Simulation summary

Calculations on the reaction O-H* + SiH2(NEt2)2 → O-SiH(NEt2)2* + H2 (SiH2(NEt2)2 = bis(diethylamino)silane) on methylated amorphous SiO2 (a model of SiOCH), with 2.8 Si-CH3 and 1.4 OH per nm² (1.45 nm² cell, gas at 10 Pa) with transition-state theory on HSE06-D3(BJ)//r²SCAN+rVV10 (remark: r2SCAN+rVV10 missed its lab check on sticking probabilities; one patch of a glass that a learned potential made; the slab may have a lower form; with estimated vibrations) yield a log10 of the rate constant of the reaction from the adsorbed state in s⁻¹ (250 °C) of -2.7.
With transition-state theory on optB88-vdW//r²SCAN+rVV10, we obtain for the reaction [C6H5N3]* + Mo(CO)6 → [C6H5N3]Mo(CO)5* + CO at a full inhibitor layer of benzotriazole (bound by benzotriazole → C6H5N3*; 2.0 per nm²) on bare W(110) (1.48 nm² cell, gas at 10 Pa) (remark: not checked against measurements; with estimated vibrations) a log10 of the rate constant of the reaction from the adsorbed state in s⁻¹ (250 °C) of 0.7.
With transition-state theory on optB88-vdW//r²SCAN+rVV10, we obtain for the reaction Mo(PhEt)2 → Mo(PhEt)* + PhEt (Mo(PhEt)2 = bis(ethylbenzene)molybdenum) at a full inhibitor layer of acetic acid (bound by AcOH + NH2* → C2H3O2* + NH3; 4.3 per nm²), less one molecule per cell, on a-Si3N4 with 4.3 NH2/nm² and 4.3 NH/nm² (surface cell area 1.16 nm², p = 10 Pa) (remark: not checked against measurements; from a constrained structure, not a true saddle; its edge-sharing tetrahedra may be unusually reactive; one patch of a glass that a learned potential made; the slab has a lower form; the true top may be higher; with estimated vibrations) a log10 of the rate constant of the reaction from the adsorbed state in s⁻¹ (250 °C) of -8.2.
With transition-state theory on ωB97M-V//r²SCAN+rVV10, we obtain for the reaction Hf(NMe2)4 → HfC8H24N4(H)* (in which the surface's O-H bond parts, with what it took from the surface in brackets; Hf(NMe2)4 = tetrakis(dimethylamido)hafnium) at a full inhibitor layer of chlorotrimethylsilane (bound by SiMe3Cl + H* → SiC3H9* + HCl; 2.5 per nm²), less one molecule per cell, on amorphous HfO2 with 6.7×10¹⁴ OH/cm² (surface cell area 1.19 nm², p = 10 Pa) (remark: not checked against measurements; one patch of a glass that a learned potential made; with estimated vibrations) a log10 of the rate constant of the reaction from the adsorbed state in s⁻¹ (250 °C) of 7.2.
With transition-state theory on rev-vdW-DF2//r²SCAN+rVV10, we obtain for the reaction SiMe2Cl2 → SiMe2Cl* + Cl* (SiMe2Cl2 = dichlorodimethylsilane) on amorphous Al2O3 with 7.2 OH per nm² (1.11 nm² cell, gas at 10 Pa) (remark: this method missed its lab check on sticking probabilities; a lower path may exist; one patch of a glass that a learned potential made; the slab has a lower form; with estimated vibrations) a log10 of the rate constant of the reaction from the adsorbed state in s⁻¹ (250 °C) of 1.7.